- trigonal Pb2GeS3 (space group P-3m1), +1.2% equibiaxial strain in (0001): DFT (PBEsol) volume per atom 23.6 Å³/atom
- Nb2VN3 (space group C2/m): DFT (PBEsol) volume per atom 9.8 Å³/atom